PET-OMat-S+D3(BJ) (machine-learned potential) gives a nanosheet of BiSbI₆ (R3, rhombohedral) (1 layer) an E_form of -0.65 eV per atom.
PBE predicts that MnP-type ruthenium monophosphide (remark: doubtful: it includes the strain energy of another functional's geometry) has an E_form of -0.53 eV per atom.
PBE+D3(BJ) predicts that Al3B3N3SbP2 (P-62m) has an E_form of -0.22 eV per atom.
PET-OMAD-S (machine-learned potential) predicts that β-brass (ZnCu) (Pm-3m, cubic) has an E_form of -0.11 eV per atom. In experiments on ZnCu (Pm-3m), the formation enthalpy is -23.45 kJ/mol (β′, 298 K).
SevenNet-l3i5 (machine-learned potential) gives LiNaB₂O₄ (Pc, monoclinic) an E_form of -2.29 eV per atom.
PBE predicts that Al₂Ga₃In₃P₈ (C2, monoclinic) has an E_form of -0.39 eV per atom.
PBEsol gives Cr2NCl (P3m1) (remark: doubtful) an E_form of -0.44 eV per atom.
PBEsol gives chromium gallium carbide MAX phase an E_form of -0.21 eV per atom.
PBEsol gives LaKC₂O₆ (Cm, monoclinic) an E_form of -2.21 eV per atom.
r2SCAN+rVV10 predicts that ordered Zr₀.₅Ti₀.₅O₂ (Pmma, orthorhombic) has an E_form of -3.53 eV per atom. In the lab, ZrTiO4 (Pbcn) shows a formation enthalpy of -2024.1 kJ/mol (298 K).
PBE gives Nb2CN (Imm2) an E_form of -0.72 eV per atom.
r2SCAN+D3(BJ) predicts that Hf2ZrS3Se3 (P3m1) has an E_form of -1.73 eV per atom.